DFT results

MgCo2Mn2O8 in Imm2 by r2SCAN+U → density 4.77 g/cm³, energy above competing phases 31 meV/atom